Calculated properties

crystal	case	functional	remark	energy change of reaction from isolated reactants to adsorbed products [eV]
W(110)-(2×1)-O (0.5 ML, threefold hollow sites)	reaction MoF6 → MoF5* + F*, 1.13 nm² cell	r²SCAN+rVV10	not checked against measurements; other bonds change too	-2.09